First-principles data

Compound & Symmetry & System & Method & Formation energy [eV] \\
\hline
triclinic In$_{2}$AlBSb$_{4}$ & P1 & neutral point defect V$_{In}$ (site 1 of 2), 32-atom cell, from the pure elements & DFT (r2SCAN) & 1.53 \\